DFT results

1. gray arsenic: DFT (PBE) maximum zone-centre vibrational frequency of the computational cell 245.4 cm^-1
2. ScCoTe in P-43m: SevenNet-l3i5 (machine-learned potential) maximum zone-centre vibrational frequency of the computational cell 278.5 cm^-1, configurational energy (F4̄3m ordering taken as zero) 484.7 meV atom⁻¹
3. ordered Sn₀.₅Si₀.₅C₄ in P1, P1 configuration, 80% heteroatomic pairs: DFT (PBEsol) maximum zone-centre vibrational frequency of the computational cell 1140 cm^-1, configurational energy (Cm ordering taken as zero) 15.76 meV atom⁻¹
4. MgO, sheet: CHGNet 0.3.0 (machine-learned potential) maximum zone-centre vibrational frequency of the computational cell 639.9 cm^-1